Calculated properties

At the r2SCAN meta-GGA level, InSi6 (space group P-3m1, No. 164) shows a mean atomic volume of 21.4 Å3/atom.
At the r2SCAN meta-GGA level, Ba2TiSiP4 (space group C2/m) shows a mean atomic volume of 26.4 Å3/atom.